Calculated properties

Mg4Hg2Se4TeS [Cm] was studied in HSE12 (remark: doubtful), where its hole mass (harmonic mean over directions) equals 0.382 m_e.